According to r2SCAN, Ta (space group Im-3m) (in uniaxial strain normal to (111), lateral lattice held) has a bond length d of the most stretched Ta–Ta pair at a tensile strain of 0% of 2.860 Å, a bond length d of the most stretched Ta–Ta pair at a tensile strain of 1.2% of 2.895 Å, a bond length d of the most stretched Ta–Ta pair at a tensile strain of 3% of 2.946 Å, a bond length d of the most stretched Ta–Ta pair at a tensile strain of 6% of 3.032 Å, a bond length d of the most stretched Ta–Ta pair at a tensile strain of 9% of 3.118 Å and a bond length d of the most stretched Ta–Ta pair at a tensile strain of 12% of 3.204 Å.